Computed values

Pb2Sn2SeSTe2 [P2/m]; SCAN (remark: doubtful: the cell and its end members may not have kept one structure); alloy formation enthalpy from the P2/m parent compounds PbSnSeTe and PbSnSTe 5.755 meV/atom